Calculated properties

a-InGaZnO (In:Ga:Zn = 3:1:1), O atom (neighbours In at 2.09 Å (which has 5 O), In at 2.12 Å (5 O), In at 2.12 Å (5 O); 2.35 Å from the defect) at an O vacancy (charge 0; the missing O was bonded to 3 In and 1 Ga; nearest metals In at 1.7 Å, Ga at 1.7 Å, In at 2.6 Å, In at 2.8 Å and In at 3.5 Å), broadening = 1 eV, energy calibrated to expt. ZnO peak / r2SCAN with half a core hole (remark: such values missed their lab check; a learned potential made the glass) / onset of the O K-edge absorption (where the cross-section reaches 0.25 Mb): 530.91 eV / centroid of the O K-edge absorption (over 528 to 548 eV): 538.37 eV / peak energy of the O K-edge absorption (1st of 4 peaks): 532.7 eV / peak energy of the O K-edge absorption (2nd of 4 peaks): 536.8 eV / peak energy of the O K-edge absorption (3rd of 4 peaks): 539.8 eV / peak energy of the O K-edge absorption (4th of 4 peaks): 542.1 eV
amorphous In-Zn oxide (In:Zn = 1:1), O atom (neighbours Zn at 1.85 Å (which has 4 O), In at 2.13 Å (6 O), In at 2.19 Å (6 O); 3.82 Å from the defect) at an O vacancy (charge 0; the missing O was bonded to 4 In; nearest metals In at 1.7 Å, In at 2.2 Å, In at 2.3 Å, In at 2.6 Å and Zn at 3.1 Å), 1 eV broadening, energy scale calibrated to ZnO's measured peak / r2SCAN with a full core hole (remark: such values missed their lab check; a learned potential made the glass; includes a lasting rearrangement of the glass) / onset of the O K-edge absorption (where the cross-section reaches 0.25 Mb): 531.15 eV / centroid of the O K-edge absorption (over 528 to 548 eV): 538.57 eV / peak energy of the O K-edge absorption (1st of 4 peaks): 533.8 eV / peak energy of the O K-edge absorption (2nd of 4 peaks): 536.4 eV / peak energy of the O K-edge absorption (3rd of 4 peaks): 538.9 eV / peak energy of the O K-edge absorption (4th of 4 peaks): 544.9 eV
low-density non-crystalline InGaZnO₄ (mass density 5.24 g/cm³), O atom (neighbours Zn at 1.97 Å (which has 4 O), In at 2.07 Å (6 O), In at 2.14 Å (5 O)), melt-quench model no. 3, without defects, 1 eV smearing, energy calibration from the experimental ZnO peak position / r2SCAN with a full core hole (remark: such values missed their lab check; a learned potential made the glass) / onset of the O K-edge absorption (where the cross-section reaches 0.25 Mb): 531.00 eV / centroid of the O K-edge absorption (over 528 to 548 eV): 538.48 eV / peak energy of the O K-edge absorption (1st of 5 peaks): 532.4 eV / peak energy of the O K-edge absorption (2nd of 5 peaks): 537.6 eV / peak energy of the O K-edge absorption (3rd of 5 peaks): 542.3 eV / peak energy of the O K-edge absorption (4th of 5 peaks): 544.9 eV
a-InGaZnO (In:Ga:Zn = 4:1:1), O atom (neighbours Ga at 1.83 Å (which has 4 O), In at 2.10 Å (5 O), In at 2.14 Å (5 O)), melt-quench model no. 2, without defects, 1 eV smearing, energy calibration from the experimental ZnO peak position / LAK with a full core hole on r2SCAN geometries (remark: such values missed their lab check; a learned potential made the glass) / onset of the O K-edge absorption (where the cross-section reaches 0.25 Mb): 531.90 eV / centroid of the O K-edge absorption (over 528 to 548 eV): 538.40 eV / peak energy of the O K-edge absorption (1st of 3 peaks): 533.5 eV / peak energy of the O K-edge absorption (2nd of 3 peaks): 535.3 eV / peak energy of the O K-edge absorption (3rd of 3 peaks): 537.9 eV
In-Zn-O in the amorphous phase (In:Zn at. ratio 1:3), O atom (neighbours Zn at 1.94 Å (which has 4 O), Zn at 1.99 Å (4 O), Zn at 2.00 Å (4 O), Zn at 2.22 Å (5 O)), melt-quench model no. 2, without defects, 1 eV smearing, energy calibration from the experimental ZnO peak position / r2SCAN with a full core hole (remark: such values missed their lab check; a learned potential made the glass) / onset of the O K-edge absorption (where the cross-section reaches 0.25 Mb): 531.91 eV / centroid of the O K-edge absorption (over 528 to 548 eV): 538.32 eV / peak energy of the O K-edge absorption (1st of 3 peaks): 534.1 eV / peak energy of the O K-edge absorption (2nd of 3 peaks): 541.7 eV / peak energy of the O K-edge absorption (3rd of 3 peaks): 543.7 eV
amorphous In-Ga-Zn oxide (In:Ga:Zn = 10:1:1), O atom (neighbours In at 2.08 Å (which has 5 O), In at 2.17 Å (5 O), In at 2.31 Å (6 O), In at 2.42 Å (6 O); 2.47 Å from the defect) at an O vacancy (charge +2; the missing O was bonded to 4 In; nearest metals In at 2.3 Å, In at 2.4 Å, In at 2.4 Å, In at 2.8 Å and In at 3.4 Å), 1 eV broadening, energy scale calibrated to ZnO's measured peak / r2SCAN with half a core hole (remark: such values missed their lab check; a learned potential made the glass) / onset of the O K-edge absorption (where the cross-section reaches 0.25 Mb): 530.19 eV / centroid of the O K-edge absorption (over 528 to 548 eV): 538.31 eV / peak energy of the O K-edge absorption (1st of 4 peaks): 533.7 eV / peak energy of the O K-edge absorption (2nd of 4 peaks): 538.4 eV / peak energy of the O K-edge absorption (3rd of 4 peaks): 541.7 eV / peak energy of the O K-edge absorption (4th of 4 peaks): 546.7 eV
amorphous In-Ga-Zn oxide (In:Ga:Zn = 4:2:3), O atom (neighbours Zn at 2.02 Å (which has 5 O), Zn at 2.04 Å (4 O), In at 2.17 Å (6 O), In at 2.21 Å (5 O)), defect-free, quenched sample 3, 1 eV broadening, energy scale calibrated to ZnO's measured peak / r2SCAN with a full core hole (remark: such values missed their lab check; a learned potential made the glass) / onset of the O K-edge absorption (where the cross-section reaches 0.25 Mb): 531.73 eV / centroid of the O K-edge absorption (over 528 to 548 eV): 538.43 eV / peak energy of the O K-edge absorption (1st of 4 peaks): 533.5 eV / peak energy of the O K-edge absorption (2nd of 4 peaks): 537.0 eV / peak energy of the O K-edge absorption (3rd of 4 peaks): 539.0 eV / peak energy of the O K-edge absorption (4th of 4 peaks): 542.0 eV
a-InGaZnO (In:Ga:Zn = 1:3:6), O atom (neighbours Ga at 1.85 Å (which has 4 O), Ga at 1.96 Å (4 O), Zn at 2.05 Å (4 O), Zn at 2.13 Å (5 O)), melt-quench model no. 1, without defects, 1 eV smearing, energy calibration from the experimental ZnO peak position / r2SCAN with half a core hole (remark: such values missed their lab check; a learned potential made the glass) / onset of the O K-edge absorption (where the cross-section reaches 0.25 Mb): 533.06 eV / centroid of the O K-edge absorption (over 528 to 548 eV): 539.02 eV / peak energy of the O K-edge absorption (1st of 2 peaks): 536.0 eV / peak energy of the O K-edge absorption (2nd of 2 peaks): 538.3 eV
a-InGaZnO (In:Ga:Zn = 1:1:4), O atom (neighbours Zn at 1.95 Å (which has 4 O), In at 2.11 Å (5 O), In at 2.18 Å (5 O), Zn at 2.21 Å (5 O); 2.82 Å from the defect) at an O vacancy (charge +2; the missing O was bonded to 1 In and 3 Zn; nearest metals Zn at 2.4 Å, Zn at 2.4 Å, Zn at 2.4 Å, In at 2.6 Å and Zn at 3.1 Å), broadening = 1 eV, energy calibrated to expt. ZnO peak / r2SCAN with half a core hole (remark: such values missed their lab check; a learned potential made the glass; includes a lasting rearrangement of the glass) / onset of the O K-edge absorption (where the cross-section reaches 0.25 Mb): 531.11 eV / centroid of the O K-edge absorption (over 528 to 548 eV): 538.37 eV / peak energy of the O K-edge absorption (1st of 4 peaks): 533.9 eV / peak energy of the O K-edge absorption (2nd of 4 peaks): 537.5 eV / peak energy of the O K-edge absorption (3rd of 4 peaks): 543.8 eV / peak energy of the O K-edge absorption (4th of 4 peaks): 547.3 eV
amorphous Ga2O3, mean spectrum of 8 random O atoms, defect-free, quenched sample 4, 1 eV broadening, energy scale calibrated to ZnO's measured peak / r2SCAN with a full core hole (remark: such values missed their lab check; a learned potential made the glass) / onset of the O K-edge absorption (where the cross-section reaches 0.25 Mb): 532.73 eV / centroid of the O K-edge absorption (over 528 to 548 eV): 538.92 eV / peak energy of the O K-edge absorption (1st of 2 peaks): 534.4 eV / peak energy of the O K-edge absorption (2nd of 2 peaks): 539.8 eV
a-InGaZnO (In:Ga:Zn = 3:1:2), O atom (neighbours Zn at 1.92 Å (which has 4 O), Zn at 1.97 Å (4 O), Zn at 2.06 Å (5 O), In at 2.14 Å (5 O)), melt-quench model no. 3, without defects, 1 eV smearing, energy calibration from the experimental ZnO peak position / r2SCAN with a full core hole (remark: such values missed their lab check; a learned potential made the glass) / onset of the O K-edge absorption (where the cross-section reaches 0.25 Mb): 532.17 eV / centroid of the O K-edge absorption (over 528 to 548 eV): 538.69 eV / peak energy of the O K-edge absorption (1st of 3 peaks): 534.5 eV / peak energy of the O K-edge absorption (2nd of 3 peaks): 537.6 eV / peak energy of the O K-edge absorption (3rd of 3 peaks): 541.7 eV
amorphous In-Ga-Zn oxide (In:Ga:Zn = 1:2:1), O atom (neighbours Ga at 1.84 Å (which has 4 O), Ga at 1.92 Å (4 O), Zn at 2.03 Å (4 O); 2.14 Å from the defect) at an O vacancy (charge 0; the missing O was bonded to 1 In, 2 Ga and 1 Zn; nearest metals Ga at 1.6 Å, In at 1.7 Å, Ga at 2.1 Å, Zn at 2.5 Å and Zn at 3.6 Å), 1 eV broadening, energy scale calibrated to ZnO's measured peak / r2SCAN with half a core hole (remark: such values missed their lab check; a learned potential made the glass) / onset of the O K-edge absorption (where the cross-section reaches 0.25 Mb): 531.54 eV / centroid of the O K-edge absorption (over 528 to 548 eV): 539.17 eV / peak energy of the O K-edge absorption (1st of 3 peaks): 533.0 eV / peak energy of the O K-edge absorption (2nd of 3 peaks): 537.1 eV / peak energy of the O K-edge absorption (3rd of 3 peaks): 543.6 eV
a-InGaZnO (In:Ga:Zn = 5:1:3), O atom (neighbours In at 2.13 Å (which has 6 O), In at 2.25 Å (5 O), In at 2.28 Å (6 O), In at 2.30 Å (6 O)), melt-quench model no. 2, without defects, 1 eV smearing, energy calibration from the experimental ZnO peak position / r2SCAN with half a core hole (remark: such values missed their lab check; a learned potential made the glass) / onset of the O K-edge absorption (where the cross-section reaches 0.25 Mb): 530.97 eV / centroid of the O K-edge absorption (over 528 to 548 eV): 538.43 eV / peak energy of the O K-edge absorption (1st of 3 peaks): 532.9 eV / peak energy of the O K-edge absorption (2nd of 3 peaks): 539.3 eV / peak energy of the O K-edge absorption (3rd of 3 peaks): 545.0 eV
amorphous In-Ga oxide (In:Ga = 3:1), O atom (of a hydroxyl; neighbours In at 2.13 Å (which has 6 O), Ga at 2.20 Å (5 O), In at 2.25 Å (5 O); H at 0.972 Å; 0.97 Å from the defect) at interstitial H (charge +1; as a hydroxyl; nearest metals In at 2.8 Å, Ga at 2.9 Å, In at 2.9 Å, In at 3.1 Å and In at 3.1 Å), 1 eV broadening, energy scale calibrated to ZnO's measured peak / LAK with a full core hole on r2SCAN geometries (remark: such values missed their lab check; a learned potential made the glass; includes a lasting rearrangement of the glass) / onset of the O K-edge absorption (where the cross-section reaches 0.25 Mb): 533.82 eV / centroid of the O K-edge absorption (over 528 to 548 eV): 539.13 eV / peak energy of the O K-edge absorption (1st of 3 peaks): 536.1 eV / peak energy of the O K-edge absorption (2nd of 3 peaks): 538.8 eV / peak energy of the O K-edge absorption (3rd of 3 peaks): 541.8 eV